First-principles data

B–O bond cleavage in BF2-OSi(OH)3 (a borosilicate glass cluster model) by OH⁻ in aqueous solution (3 further explicit waters, etchant at 1 mol/L, associative path) was studied in ωB97M-V/SMD//B3LYP-D4 (remark: this method missed its lab check; no saddle was found, so a constrained structure stands in for it), where its electronic energy of the first transition state (B–O bond formation with 2 hydrogen transfers) with respect to the isolated reactants equals -100.4 kJ mol⁻¹ and its electronic energy of the second transition state (B–O bond breaking) with respect to the isolated reactants equals -87.6 kJ mol⁻¹.